* tetragonal AlW2B2 (space group P4/mbm, No. 127): DFT-r2SCAN worst-axis resistivity scaling figure of merit ρ_0 × λ 17.9 ×10⁻¹⁶ Ω m²
* monoclinic Ga2Zn2Cu2Sc (space group C2/m, No. 12): DFT-r2SCAN worst-axis resistivity scaling figure of merit ρ_0 × λ 17.4 ×10⁻¹⁶ Ω m²